DFT results

amorphous ternary oxide containing indium and gallium in a mole ratio of 1 to 2, O atom (bonded to 2 In and 2 Ga; 2.79 Å from the defect) at interstitial H (charge +1; as a hydroxyl; nearest metals Ga at 2.3 Å, Ga at 2.5 Å, Ga at 2.6 Å, In at 2.8 Å and In at 2.9 Å) / HSE06 on r2SCAN geometries (remark: such values missed their lab check; a learned potential made the glass) / ¹⁷O NMR quadrupolar coupling parameter C_Q: -3.14 MHz